DFT results

Compound	Space group	Case	measured	Functional	Remark	Result
hexagonal zinc(II) selenide	-	under biaxial strain of +3% in the (0001) plane, other dimensions fixed	-	PBE	-	mean distance to the nearest neighbour 2.517 Å; shortest distance from Zn to its first shell of neighbours 2.517 Å; longest distance from Zn to its first shell of neighbours 2.540 Å
Sn₃GeSe₄	Pm, no. 6	biaxial ε∥ = -0.5%, (001) plane	-	optB88-vdW	-	calculated band gap 0.66 eV
rutile stannic oxide	-	ε_[001] = +3%, uniaxial	unstrained SnO2 (rutile, P42/mnm): highest zone-centre phonon 782 cm⁻¹ (single crystal, B2g)	r2SCAN	without LO-TO splitting	highest zone-center phonon frequency 758 cm⁻¹
Pb₂TiSnO₆	P4/mmm, no. 123	-	-	TPSS	-	mean electron effective mass 0.29 electron masses
BaSrZr₂O₆	Amm2, no. 38	biaxial ε∥ = +0.5%, (001) plane	-	PBEsol	-	energy relative to the unstrained cell 0.593 meV/atom; mean in-plane stress, positive in tension 1.509 GPa
Sr₂BiNbO₆	Amm2, no. 38	-	-	PBEsol	-	hole mass (harmonic mean over directions) 1.643 m_e
stannite CZGSe	-	at a pressure of 2 GPa	-	PBE	-	change in volume -3.090 %
Ti₂CS₂	I4/mmm, no. 139	biaxial ε∥ = -1%, (001) plane	-	optB88-vdW	-	energy relative to the unstrained cell 3.582 meV/atom; mean in-plane stress, positive in tension -3.424 GPa
Y₄InN₅	Immm, no. 71	-	-	PBEsol	-	volume 14.0 Å³ per atom
Cs₂Sr₈Si₃S₅	Fmm2, no. 42	-	-	PBEsol	doubtful: it includes the strain energy of another functional's geometry	formation energy -0.94 eV per atom
La₂O₂Sb₂Se₃S	-	nanosheet	-	HSE06	doubtful	electron affinity 4.73 eV
CaPb₂AsBi	P3m1, no. 156	-	-	PET-OMAD-S (machine-learned potential)	-	shear modulus (Hill average) 4.59 GPa; Young's modulus (Hill average) 13.21 GPa; elastic constant C11 44.54 GPa; elastic constant C12 42.40 GPa; elastic constant C13 30.26 GPa; elastic constant C33 43.28 GPa
In₅AlSb₆	Cm, no. 8	-	-	PBEsol	-	volume 33.7 Å³ per atom
Li₂VNbO₆	Fm-3m, no. 225	-	-	vdW-DF	doubtful: it includes the strain energy of another functional's geometry	formation energy -2.46 eV per atom
GeBi₂Se₂Te₂	-	nanosheet	-	LDA	doubtful	electron affinity 5.72 eV
WMo₂S₆	-	nanosheet, biaxial in-plane strain ε = +1.2%	-	GFN1-xTB (tight binding)	-	mean electron effective mass 0.46 electron masses
SrTiO₃ (strontium titanium oxide)	Amm2, no. 38	biaxial ε∥ = +2%, (010) plane	unstrained SrTiO3 (cubic perovskite, Pm-3m): smallest direct gap 3.75 eV	PBE	-	calculated smallest direct gap 2.616 eV
MgAg2	Immm	-2.25% uniaxial strain along [001]	-	PET-MAD-S 1.6 (machine-learned potential)	-	lowest optical phonon at the zone centre (negative if imaginary) 103.5 cm⁻¹
GaAlSb₂	P3m1, no. 156	ε_[11-20] = -1.5%, uniaxial	-	PET-MAD-S 1.6 (machine-learned potential)	-	energy relative to the unstrained cell 1.600 meV/atom; uniaxial stress, positive in tension -1.183 GPa
HfZrSi₂O₈	I-4, no. 82	ε_[001] = +1%, uniaxial	-	PET-MAD-S 1.6 (machine-learned potential)	-	volume 9.8 Å³ per atom
ScInN₂	P4/mmm, no. 123	ε_[001] = +0.75%, uniaxial	-	WC	-	hole mass (harmonic mean over directions) 0.510 m_e
BTaC2	P3m1	-	-	TPSS	doubtful: it includes the strain energy of another functional's geometry	formation energy 0.55 eV per atom
BiGaO₃	C2/m, no. 12	-	-	PBEsol	-	mean electron effective mass 0.55 electron masses
Te2GeO6	P21/c	+3% uniaxial strain along [001], other dimensions held	-	PBEsol	-	energy relative to the unstrained cell 1.929 meV/atom; uniaxial stress, positive in tension 1.765 GPa
AuIn₄	Ccce, no. 68	-	-	r2SCAN	-	volume 24.9 Å³ per atom
NbSnReWS8	Pmm2	-	-	r2SCAN+D3(BJ)	-	density 5.954 g/cm³; mean distance to the nearest neighbour 2.443 Å; lattice constant a 3.355 Å; lattice constant b 12.07 Å; lattice constant c 5.774 Å; mean distance from the Sn site to its 6 nearest neighbours 2.562 Å
LaI3	P63/m	-	-	PBE	-	volume 41.3 Å³ per atom
Mg₃Cd₄HgS₈	Pm, no. 6	-	-	MACE-MPA-0 (machine-learned potential)	without LO-TO splitting	highest zone-center phonon frequency 333 cm⁻¹
MnNbAs₂	P-3m1, no. 164	biaxial ε∥ = +2%, (0001) plane	-	MACE-MPA-0 (machine-learned potential)	-	energy relative to the unstrained cell 2.423 meV/atom; mean in-plane stress, positive in tension 1.129 GPa
In2Ga2SSe3	P3m1	+2% biaxial strain in the (0001) plane	-	r2SCAN+D3(BJ)	-	calculated smallest direct gap 0.448 eV
BaCaTi₂O₆	P4/mmm, no. 123	biaxial ε∥ = +1.5%, (001) plane	-	PBEsol	doubtful	energy relative to the unstrained cell 5.812 meV/atom
WMo	Cmmm	-2.4% biaxial strain in the (001) plane	-	EAM (force field)	-	energy relative to the unstrained cell 31.05 meV/atom; mean in-plane stress, positive in tension -13.62 GPa